| compound | space group | theory | remark | formation energy [eV/atom] |
|---|---|---|---|---|
| Sr4PtPd | C2/m | HSE | - | -0.57 |
| FrBr2 | C2/m | GGA-PBEsol | - | -1.35 |
| AuAlS2 | P3m1 | RPA@r2SCAN | - | -0.79 |
| Pb4ZnS2Te3 | R3m | HSE | - | -0.37 |
| NaIn3As2Te2 | P-4m2 | PET-OMat-S (machine-learned potential) | - | -0.40 |
| La2AgCd3 | P-6m2 | PET-OMAD-S (machine-learned potential) | - | -0.37 |
| HfZrSnSe6 | R3 | PET-MAD-S 1.6 (machine-learned potential) | doubtful: it includes the strain energy of another functional's geometry | -1.14 |
| Tl2PdCl3Br | Amm2 | WC | doubtful: it includes the strain energy of another functional's geometry | -0.78 |
| SrZn3Al | I4mm | HSE | - | -0.20 |
| BaSrZrPdO6 | F-43m | r2SCAN+D3(BJ) | - | -2.67 |
| digallium tetraiodide | C2/m | HSE06+D3(BJ) | - | -0.81 |
| InGa5P3Sb3 | P3m1 | GGA-PBEsol | - | -0.13 |
| In2Ga3AlP2As4 | P1 | DFT-LDA | - | -0.32 |
| Sn2Cd2SeTe3 | Pm | MS0 | - | -0.30 |
| TaTiMo2Si4 | Pm | PET-MAD-S 1.6 (machine-learned potential) | - | -0.45 |
| Au3Pd2 | I4/mmm | r²SCAN | - | -0.10 |
| ScRuGa | Imma | PET-OMat-S (machine-learned potential) | - | -0.56 |
| LuSc2AlO6 | R3 | mBEEF | doubtful: the cell isn't fully relaxed | -3.62 |
| CuHg2TlTe4 | Cm | mBEEF | - | -0.21 |
| Cu2ZrP2 | P-3m1 | DFT-LDA | - | -0.74 |
| AuNi3 | Pm-3m | GGA-PBEsol | - | 0.09 |
| ordered GaP0.6Sb0.4 | R3m | r2SCAN+SOC | - | -0.32 |
| NbRuAs | F-43m | PET-MAD-S 1.6 (machine-learned potential) | - | -0.60 |
| ScIr2Ga2 | I4/mmm | GGA-PBEsol | - | -0.53 |
| Ge3S5Te | P31m | DFT-LDA | - | -0.25 |
| Sr4S2BrCl3 | Cm | r²SCAN | - | -2.62 |
| Ag2AuCu2 | Cm | GGA-PBEsol | - | 0.04 |
| CdHgTeSe | Cm | GGA-PBEsol | - | -0.32 |
| TiSe2I2 | C2/m | GAM | doubtful: it includes the strain energy of another functional's geometry | -0.51 |
| Hf2NbRh6Zn3 | Immm | SOGGA11 | - | -0.74 |
| Ni3In2Ge | P6/mmm | SevenNet-0 (machine-learned potential) | - | -0.19 |
| MoRu3Ge2 | P4/mmm | r²SCAN | - | -0.13 |